Sc3CuAu2Al3 (space group P-62m) by r2SCAN -> formation energy from the elements -0.74 eV atom⁻¹
Ba2HgO2I2 (space group C2/m) by r2SCAN -> formation energy from the elements -2.02 eV atom⁻¹
NaLiSr2F6 (space group Fm-3m) by r2SCAN -> formation energy from the elements -3.61 eV atom⁻¹
Ba2ScIrO6 (space group Fm-3m) by PBE -> formation energy from the elements -2.38 eV atom⁻¹